Calculated properties

- monoclinic polymorph of ZrO2 (space group P21/c), epitaxial constraint: polar phase (011), biaxial strain 0%, orientation chosen by lowest energy for this phase: DFT-r2SCAN (remark: not checked against measurements) pseudocubic short-axis length 5.127 Å, intermediate pseudocubic lattice constant 5.286 Å, largest of the three pseudocubic cell lengths 5.435 Å
- an isolated pair of neutral Be and Br atoms, lowest electronic state found, relative to the separate atoms: scalar-relativistic LDA (remark: not checked against measurements) potential energy of interaction with the atoms 1.4 Å apart 1.263 eV, potential energy of interaction with the atoms 1.5 Å apart -1.146 eV, potential energy of interaction with the atoms 1.6 Å apart -2.634 eV